Task: estimate the DFT-HSE06 result for the zirconium–vacancy complex (Zr(Hf)–v(O)) in ferroelectric orthorhombic HfO2 (charge -1, spin 1/2, on the O site with 4 Hf at a mean 2.18 Å, about C1 symmetry, nucleus: Hf with 7 O at 2.04 to 2.22 Å, 3.93 Å from the atom with the most spin) (remark: hardly checked against measurements for such a metal; the electron may be partly the host's own; the orbital term is left out, and may be large; the isotropic part lacks core polarization).
Answer: hafnium-177 hyperfine interaction tensor eigenvalue closest to zero 8.21 MHz, ¹⁷⁷Hf HFC principal value Aii (second largest in magnitude) 8.36 MHz and largest-magnitude principal value of the ¹⁷⁷Hf hyperfine tensor 9.50 MHz